Q: What does r2SCAN+rVV10 give for CaBi3Se6 [P21/m]?
A: The ΔEf is -0.7 eV per atom.